| Crystal | Space group | Case | Functional | Remark | Result | experimental value |
|---|---|---|---|---|---|---|
| Ge2S3Te | P3m1 | - | rev-vdW-DF2 | - | density of states within about 0.2 eV of the Fermi level 0.363 states/eV per atom | - |
| Zn6Ni5Mn | Immm | - | SevenNet-0 (machine-learned potential) | without LO-TO splitting | highest zone-center phonon 216 cm-1 | - |
| RhMo | Cmmm | - | SOGGA | - | formation energy -0.12 eV/atom | - |
| MnMoWV | P4/nmm | - | MACE-MPA-0 (machine-learned potential) | - | energy relative to the F-43m order 6.074 meV/atom | - |
| rhombohedral perovskite NbKO3 | - | - | HSE06+BSE | - | binding energy of the lowest direct exciton 0.726 eV; energy of the lowest bright exciton 4.138 eV; refractive index at 589 nm with excitons 2.327 | NbKO3 (Amm2): refractive index = 2.3 |
| ZnHg2MgTe4 | R3m | - | MACE-MPA-0 (machine-learned potential) | - | elastic constant C44 12.11 GPa; Poisson's ratio (Hill average) 0.322; longitudinal speed of sound in a polycrystal 3.028 km/s; transverse speed of sound in a polycrystal 1.552 km/s; elastic Debye temperature 158.8 K | - |
| Fe7Al2 | P-3m1 | at 2.5 GPa | PBEsol | - | magnetic moment 1.52 μB/atom | - |
| La2AsN | Imma | - | r²SCAN | - | volume 24.1 Å³/atom | - |
| ZrW2MoC4 | C2/m | - | LDA | - | density of states within about 0.2 eV of the Fermi level 0.434 states/eV per atom | - |
| Cu3Ni4LuO12 | Im-3 | - | SevenNet-0 (machine-learned potential) | - | lowest optical phonon at the zone centre (negative if imaginary) 81.07 cm⁻¹ | - |
| ZnPd | Pmmn | - | HSE06 | - | computed band gap 0.00 eV | - |
| Sc5Sb | Cmmm | - | r²SCAN | - | density of states within about 0.2 eV of the Fermi level 1.519 states/eV per atom | - |
| OsKOBr4 | C2/m | under uniaxial strain of -1.6% in the [001] direction | MS-PBEl | - | density of states within about 0.2 eV of the Fermi level 0.939 states/eV per atom | - |
| PdAu4Ag3 | I4/mmm | - | HSE06 | - | computed band gap 0.00 eV | - |
| Ga4CuIr3La2 | P-4m2 | +2% biaxial strain parallel to (110) | PBEsol | - | volume 18.6 Å³/atom | - |
| SnCr2C | R3m | - | r²SCAN | - | bulk modulus 100 GPa | - |